Simulation summary

PET-OMat-S (machine-learned potential) predicts that TiAu6Al6 (space group Immm) has a formation enthalpy of -0.22 eV per atom.